First-principles data

compound, case, method, remark, outward E_kin of HCl after escape (estimate for 0.4597 eV recoil) [eV], outward E_kin of HCl after escape (estimate for 0.7662 eV recoil) [eV]
"α-quartz SiO2(0001) with 9.7 geminal silanols per nm², then modified (added HCl: 4.2 per nm²)", "recoil ejection of HCl from the surface, kick along the outward normal to the group HCl as a whole, which has no covalent bonds to the surface and whose H lies 0.93 Å below the highest atom, 1.44 nm² cell at 0 K", r2SCAN molecular dynamics, not checked against measurements, 0.10, 0.45